Calculations on cubic zirconium tungstate (#198) with r²SCAN yield a cohesion energy of 6.69 eV/atom.

With HSE, we obtain for hexagonal sodium peroxide (#189) a ΔEf of -1.1 eV/atom. When it is measured, the formation enthalpy is -510.9 kJ/mol, or -1.324 eV/atom (298 K).